DFT results

At the PET-OMAD-S (machine-learned potential) level, cubic GaAg₃ (No. 221) shows a VRH shear modulus G of 22.10 GPa, a Hill-averaged Young's modulus of 61.71 GPa, a c11 of 116.8 GPa, a c12 of 90.76 GPa, a c44 of 31.50 GPa and a Poisson's ratio νH in the Hill approximation of 0.397. At the HSE06 hybrid DFT level, rhombohedral ordered Mg₀.₂₅Cd₀.₇₅S (No. 160) shows an a-axis length of 4.124 Å, a c lattice constant of 40.37 Å, a density ρ of 4.102 g cm⁻³, a mean distance to the closest neighbouring atom of 2.510 Å, a shortest Mg nearest-neighbour distance of 2.448 Å and a longest Mg bond length in the first coordination shell of 2.490 Å. According to DFT-LDA, hexagonal Ti₆BSb₂ (No. 189) has a volume of 16 A^3/atom. According to rev-vdW-DF2, HfSn2Se6 (P-3m1) has a calculated bandgap of 0.3 eV.